Computed values

At the RPBE level, LaYTi2O6 (Fm-3m) shows an average DOS within approximately ±0.2 eV of the Fermi level of 0.457 states/eV per atom. According to WC, NiAs-type chromium arsenide has an average DOS within approximately ±0.2 eV of the Fermi level of 0.594 states/eV per atom, a spin polarization near the Fermi level of 23.50 % and a maximum local spin moment of 2.209 μB. As measured, CrAs (MnP type, Pnma) has an ordered moment of 1.7 μB (for Cr, double helical order). At the LDA+SOC level, rhombohedral Sb (R-3m) (at 1 GPa) (remark: doubtful) shows an average DOS within approximately ±0.2 eV of the Fermi level of 0.078 states/eV per atom. At the DFT-PBEsol level, CSi7 (Amm2) (+0.5% uniaxial strain along [010]) shows an average DOS within approximately ±0.2 eV of the Fermi level of 0.111 states/eV per atom, an E_strain of 0.240 meV/atom and a uniaxial stress (+ tensile, − compressive) of 0.873 GPa. At the RPBE level, TiNbGe2 (Pmm2) (on the lattice of TiVGe2) shows an average DOS within approximately ±0.2 eV of the Fermi level of 0.487 states/eV per atom and a Fermi-surface average of v_F of 5.380 10⁵ m/s. At the optB88-vdW level, Hf5Al2C3 (R-3m) shows an average DOS within approximately ±0.2 eV of the Fermi level of 0.256 states/eV per atom. According to MS2, TiNbN2 (P-6m2) (on the lattice of TiMoN2) has an average DOS within approximately ±0.2 eV of the Fermi level of 0.569 states/eV per atom and a Fermi-surface average of v_F of 2.606 10⁵ m/s. At the DFT-PBE level, Ni4AgZn5 (P4/mmm) (-0.75% uniaxial strain along [110]) shows an average DOS within approximately ±0.2 eV of the Fermi level of 0.335 states/eV per atom, an E_strain of 0.203 meV/atom and a uniaxial stress (+ tensile, − compressive) of -0.743 GPa.